Calculated properties

Q: What does Stillinger-Weber (force field) give for hexagonal diamond Si (P6_3/mmc)?
A: The transverse speed of sound in a polycrystal is 4.538 km/s and the elastic Debye temperature is 555.4 K.
When Si (cubic, Fd-3m) is measured, the transverse speed of sound is 5.3 km/s. When Si (phase not stated) is measured, the Debye temperature is 658 K (1 to 100 K, calorimetric).

Task: estimate the LDA result for zinc-blende InN.
Answer: transverse speed of sound in a polycrystal 2.812 km/s and elastic Debye temperature 378.3 K
In experiments on InN (P63mc), the Debye temperature is 660 K (calorimetric, fit over narrow temperature range, heat capacity Debye fit).

Q: What does PET-OMat-S (machine-learned potential) give for orthorhombic ordered Sc0.25In0.25Al0.5N (Ama2)?
A: The transverse speed of sound in a polycrystal is 4.139 km/s and the elastic Debye temperature is 586.8 K.

Q: What does Tersoff (force field) give for 2H-SiC?
A: The transverse speed of sound in a polycrystal is 7.545 km/s and the elastic Debye temperature is 1135 K.
Experiment gives SiC (3C, F-43m) a Debye temperature of 1200 K (300 K). Experiment gives SiC (phase not stated) a transverse speed of sound of 7640 m/s (ceramic, density 3.1 g/cm3, acoustic microscopy pulse echo).

Q: What does r²SCAN give for Al (Fm-3m)?
A: The transverse speed of sound in a polycrystal is 3.984 km/s and the elastic Debye temperature is 526.8 K.
Experiment gives it a transverse speed of sound of 3.08 km/s (polycrystal, 293 K) and a Debye temperature of 420 K (cubic).

Task: estimate the r²SCAN result for orthorhombic ordered GaP0.5As0.5 (Pmn2_1).
Answer: transverse speed of sound in a polycrystal 3.338 km/s and elastic Debye temperature 396.4 K

Q: What does PET-OMAD-S (machine-learned potential) give for orthorhombic Al6 V1 Y1 (Cmmm) (Amm2 order with 80% unlike pairs)?
A: The transverse speed of sound in a polycrystal is 4.087 km/s and the elastic Debye temperature is 527.6 K.

Q: What does PBE give for orthorhombic Nb1 Si1 (Cmmm)?
A: The transverse speed of sound in a polycrystal is 3.461 km/s and the elastic Debye temperature is 458.2 K.